Simulation summary

ωB97M(2)//PBE0-D3(BJ) run on the gas-phase reaction SiF2I2 → SiF2 + I2 (remark: the same calculation in ωB97M-V missed its lab check on main-group barriers) finished: ΔH‡(298 K), single step = 349.2 kJ/mol
r²SCAN-D4//PBE0-D3(BJ) run on gas-phase reaction Sc(NMe2)3 + H2O → Sc(NMe2)2(OH) + HNMe2 (remark: not checked against measurements; a structure keeps a stray imaginary mode) finished: heat of reaction at 298 K (ΔH, negative if exothermic) = -71.7 kJ/mol
PBEsol on r²SCAN geometries run on added Au atom in a-Ta₄N₅, relaxed from the largest voids, mean over sites (remark: not checked against measurements; a learned potential made the glass; the glass settled further at some sites) finished: formation energy with μ_Au = E(bulk Au) = 0.84 eV
r²SCAN run on 4H-silicon carbide, C-site S (S_C), 4H polytype, hexagonal (h) C site, neutral finished: S-Si bond length (3 nearest Si atoms) = 2.16 angstrom, harmonic sulfur–silicon stretch constant for the 3 closest silicon atoms = 9.2 eV/Å², separation between sulfur and its 4th closest neighboring silicon atom = 2.48 angstrom, spring constant along the line from sulfur to the 4th closest silicon atom = 0.9 eV/Å²
r²SCAN+rVV10 run on a 5-atom Co cluster on bare ZrN(100), lowest form found, unreacted with the surface (remark: this method missed its lab check; the reference is hcp Co, though this method puts fcc lower) finished: formation energy per metal atom (reference: bulk metal) = 1.11 eV
B2GP-PLYP-D3(BJ)//ωB97X-D3(BJ) run on gas-phase dissociative ionization e⁻ + Hdmpd → CH3CCHC(CH2)CH3⁺ (rearranged) + CH3 + 2 e⁻, parent molecule: 2,4-dimethyl-1,3-pentadiene (remark: this method's mean absolute error is over its lab check's limit) finished: thermochemical reaction threshold ΔE(0 K) = 9.93 eV
transition-state theory on rev-vdW-DF2//r²SCAN+rVV10 run on otherwise clean Si(001)-2×1, with its top layer of Ge, reaction CH(CH3)2* → H* + C3H6(g) (β-hydride elimination; the group's β H atom goes to a surface Ge atom that is two bonds from its site) at the two atoms of one dimer (Ge-CH(CH3)2 and Ge-H), 2.36 nm² cell (remark: not checked against measurements; a spin crossing wasn't calculated; a state with two lone dangling bonds may have a lower, spin-polarized form; the products lie above the transition state) finished: log₁₀ k at 400 °C (barrier crossing, k in s⁻¹) = 1.9, log₁₀ k at 600 °C (barrier crossing, k in s⁻¹) = 4.5, log₁₀ k at 800 °C (barrier crossing, k in s⁻¹) = 6.2, log₁₀ k at 1000 °C (barrier crossing, k in s⁻¹) = 7.3
LAK + Boltzmann transport run on bcc Mo(211) with 8.2 C atoms per nm², deposited at random and annealed, mean of 2 samples, 146 Å² surface cell (remark: the same calculation in r2SCAN missed its lab check) finished: diffuse scattering fraction 1 - p (0 for specular scattering) = 0.760, Δρ·d per surface, thick-film limit, averaged over current directions = 9.01 μΩ cm nm, resistivity increase due to surface scattering times film thickness, per surface, for thick films carrying current along [11̄1̄] = 7.81 μΩ cm nm, resistivity increase due to surface scattering times film thickness, per surface, for thick films carrying current along [011̄] = 10.21 μΩ cm nm
scalar-relativistic Hartree-Fock run on isolated neutral Li–Hf atom pair, lowest electronic state found, head-on collision, by centre-of-mass energy (remark: not checked against measurements; lacks spin-orbit coupling, which matters here) finished: distance of closest approach r_0 at E = 1 eV = 2.078 angstrom, distance of closest approach r_0 at E = 3 eV = 1.715 angstrom, distance of closest approach r_0 at E = 10 eV = 1.323 angstrom, distance of closest approach r_0 at E = 30 eV = 1.033 angstrom, distance of closest approach r_0 at E = 100 eV = 0.749 angstrom
ωB97X-D3(BJ) run on gaseous As(NH2)⁻, doublet, anion of: amidoarsenic finished: As Hirshfeld charge = -0.74 e, net charge on the amido ligand from Hirshfeld population analysis = -0.26 e, Hirshfeld ρ_s(As) = 0.88, Hirshfeld ρ_spin(NH2) = 0.12
rev-vdW-DF2 run on reaction Al(CH3)(Cp)* → Al(CH3)* + (Cp)* on Al-terminated Al3Ta(110) (remark: this method puts whole depositions too far uphill) finished: reaction energy relative to isolated adsorbed species, without coadsorbate interactions = 0.13 eV
RPBE//rev-vdW-DF2 run on N₂H₄ adsorbate on Ru(0001) precovered with acetylacetonate (acac) at an areal density of 1.9 nm⁻², 1.59 nm² cell, acac: acetylacetonate (remark: the same calculation in rev-vdW-DF2 missed its lab check on clean surfaces) finished: surface binding energy of the adsorbate, E_b (negative if bound) = -1.16 eV
LC-ωPBE-D3(BJ)/SMD//B3LYP-D4 with no outer waters run on aqueous conversion of [Zr(C2O4)(OH)3(H2O)]⁻ (distorted octahedral, singlet, ligand bound by 2 carboxyl O) to [Zr(C2O4)(OH)3]⁻ (trigonal bipyramidal, singlet, ligand bound by 2 carboxyl O), balanced by liquid water; ligand, in any protonation state: oxalate (remark: not checked against measurements) finished: ΔG⦵ at 25 °C = 12.2 kJ/mol
LC-ωPBE-D3(BJ)/SMD//B3LYP-D4 run on the aqueous cleavage of the V-O bond of VO(OH)2-OVO(OH)2 (a cluster model of V2O5) by OH⁻, 3 further explicit waters, etchant at 1 mol/L, hydrolysis (remark: this method missed its lab check; includes the metal's uptake of water; the metal may hold too few waters; forms with a further bridge, which can be much lower, were left out) finished: Gibbs energy change ΔG for forming the prereaction complex from the separated reactants at 25 °C = -55.7 kJ/mol, free energy change from the separate reactants to the V-O bond-breaking transition state at 25 °C = -16.2 kJ/mol, Gibbs free energy of the product complex relative to the separated reactants at 25 °C = -30.9 kJ/mol
GGA-PBEsol run on hydroxylated monoclinic HfO2(001), with 7.6 bridging OH per nm², band of the bend of OH bonded to two Hf (the 3rd highest in wavenumber of 3 such; 2 modes per cell) at the reacting site after the step O-H* + SiMe3(NMe2) → O-SiMe3* + HNMe2, 1.1 nm² cell (remark: not checked against measurements; the product may have lower forms) finished: per-cell infrared absorption intensity for light polarized normal to the surface = 10 km/mol
harmonic transition-state theory on optB88-vdW//rev-vdW-DF2 run on Ir(CH₃)(CO)₃* dissociation into Ir(CO)₃* and CH₃* on the Al/Ir-terminated IrAl(110) surface (remark: the same calculation in rev-vdW-DF2 missed its lab check on barriers) finished: log10(k_1/s⁻¹), forward step, T = 200 °C = 2.7, log10(k_1/s⁻¹), forward step, T = 300 °C = 4.5, log10(k_1/s⁻¹), forward step, T = 400 °C = 5.7, log10 of the reverse rate constant in s⁻¹ at 300 °C, per site at unit coverages = 1.9
r²SCAN on HSE06 geometries run on InGaZnO4 in P2/m, Fe on Ga's site, Ga and Zn ordered in rows, charge +1, spin 2, about Cs symmetry, nucleus: O with 1 Fe at 1.89 Å, 1 Ga at 1.92 Å and 1 Zn at 2.02 Å, 1.89 Å from the atom with the most spin, mean of 2 alike finished: quadrupolar coupling constant χ of oxygen-17 = 4.85 MHz, atomic spin population (Voronoi partitioning) = 0.153 electrons
r²SCAN+rVV10 run on wurtzite Al0.67Sc0.33N with Y on 16.7% of the cation sites, (0001) film at +2% biaxial strain, one quasi-random Al24Sc16Y8N48 cell, single domain (remark: not checked against measurements) finished: piezoelectric modulus e33 = 3.54 C/m², piezoelectric modulus e31 = -0.76 C/m², piezoelectric modulus e15 = -0.12 C/m², e31,eff of a substrate-clamped thin film = -3.75 C/m²
r²SCAN+rVV10 run on Si(100)-(2×1), with one H on each dimer atom, etch step (*Si)2(*SiH)SiF + H2O(g) → (*Si)(*SiH)SiF(OH) + *SiH (H2O breaking the Si-Si back bond), 1.18 nm² cell finished: r(Si-O) at the TS, bond formed = 1.81 angstrom, r(Si-H) at the TS, bond formed = 1.93 angstrom, O-H separation at the saddle point (bond broken in the reaction) = 1.11 angstrom, r‡(Si-Si), bond cleaved in the reaction = 3.05 angstrom, lower bound for the TS imaginary mode (magnitude) = 616 cm-1
r²SCAN run on ScRu₃C in Pm3̄m finished: unit cell dimension a = 4.056 angstrom; vs experimental value: a = 4.031 Å (filled Cu3Au type, slightly carbon-deficient ScRu3C1-x, in equilibrium with Ru and C)
RPBE on rescaled r²SCAN geometries run on TiSi in Pnma, free-standing 1.25 nm thick (001) film, 20 atomic layers, both faces Si/Ti-terminated and cut 1.13 Å above the next Si/Ti layer finished: N(E_F) = 0.743 states/(eV atom)
r²SCAN+rVV10 run on pristine Cu(111), inhibitor layer of butanethiol (bound by BuSH → C4H9S* + ½ H2), 1.48 nm² cell (remark: this method missed its lab check on layers' densities and losses) finished: incremental reaction energy per molecule from 4 to 4.7 molecules per nm² = -1.22 eV, incremental reaction energy per molecule from 4.7 to 5.4 molecules per nm² = -1.31 eV, incremental reaction energy per molecule from 5.4 to 6.1 molecules per nm² = -1.77 eV, incremental reaction energy per molecule from 6.1 to 6.7 molecules per nm² = 1.35 eV
GGA-PBEsol run on Cr3Si-type Nb₃Os, r2SCAN structure finished: ρ₀ × λ, isotropic constant electron mean free path = 10.8 ×10⁻¹⁶ Ω m²
r²SCAN+rVV10 run on monoclinic (P21/c) HfO2 with Ta on 12.5% of the cation sites and compensating vacancies on 3.12% of the cation sites, stress-free, one quasi-random Hf27Ta4O64 cell finished: mass density ρ = 10.052 g/cc, effective frequency of the polar phonons = 343 cm-1